DFT results

compound	method	length of the reacting Pt–F bond in the first reactant [Å]	Pt–F Mayer bond order in the first reactant (reacting bond)	Hirshfeld charge q_Pt in reactant 1 [e]	length of the reacting H–N bond in the second reactant [Å]	MBO of the reacting H–N bond in reactant 2
protolytic cleavage of a ligand from PtF6 by HN(CH3)2 yielding Pt(N(CH3)2)F5 and HF in the gas phase	ωB97X-D3(BJ)	1.82	0.93	1.05	1.01	0.98